DFT results

Q: What does r2SCAN+rVV10 give for Nb2O5(110) with a Pt(111) overlayer (remark: this method failed a lab check: a work of adhesion's change between two substrates)?
A: The work of separation is 1.07 J/m², the work of adhesion (at most twice the metal's surface energy) is 1.07 J/m² and the contact angle is 119 degrees.